DFT results

One F atom captured by the Si monovacancy in titanium silicide (TiSi) (space group No. 62) was studied in PBEsol on rescaled r²SCAN geometries (remark: not checked against measurements), where its log10 of the vacancy concentration per host atom required to trap 50% of the F at 100 °C equals -47.0, its log10 of the vacancy concentration per host atom required to trap 50% of the F at 400 °C equals -26.4 and its log10 of the vacancy concentration per host atom required to trap 50% of the F at 800 °C equals -16.8.
Within r²SCAN, one F atom captured by the Ru monovacancy in RuAl intermetallic (space group No. 221) (remark: not checked against measurements) is found to have a log10 of the vacancy concentration per host atom required to trap 50% of the F at 100 °C of -41.5, a log10 of the vacancy concentration per host atom required to trap 50% of the F at 400 °C of -23.4 and a log10 of the vacancy concentration per host atom required to trap 50% of the F at 800 °C of -15.0.
One F atom captured by the Si monovacancy in titanium silicide (TiSi$_{2}$) (space group No. 63) (lowest-energy Si site) was studied in RPBE on rescaled r²SCAN geometries (remark: not checked against measurements), where its log10 of the vacancy concentration per host atom required to trap 50% of the F at 100 °C equals -31.4, its log10 of the vacancy concentration per host atom required to trap 50% of the F at 400 °C equals -17.6 and its log10 of the vacancy concentration per host atom required to trap 50% of the F at 800 °C equals -11.2.
Within RPBE on rescaled r²SCAN geometries, one fluorine atom captured by a single vacancy in Al (space group No. 225) (remark: not checked against measurements) is found to have a log10 of the vacancy concentration per host atom required to trap 50% of the F at 100 °C of -13.4, a log10 of the vacancy concentration per host atom required to trap 50% of the F at 400 °C of -7.6 and a log10 of the vacancy concentration per host atom required to trap 50% of the F at 800 °C of -4.9.
Within r²SCAN, F trapped at a vacancy of Ni in Ni2Si (space group Pnma) (the lowest of the inequivalent Ni sites) (remark: not checked against measurements) is found to have a log10 of the vacancy concentration per host atom required to trap 50% of the F at 100 °C of -26.8, a log10 of the vacancy concentration per host atom required to trap 50% of the F at 400 °C of -15.1 and a log10 of the vacancy concentration per host atom required to trap 50% of the F at 800 °C of -9.6.
F trapped at a vacancy of Ta in Ta2N (space group P-31m) was studied in r²SCAN+rVV10 on rescaled r²SCAN geometries (remark: not checked against measurements), where its log10 of the vacancy concentration per host atom required to trap 50% of the F at 100 °C equals -35.3, its log10 of the vacancy concentration per host atom required to trap 50% of the F at 400 °C equals -19.8 and its log10 of the vacancy concentration per host atom required to trap 50% of the F at 800 °C equals -12.6.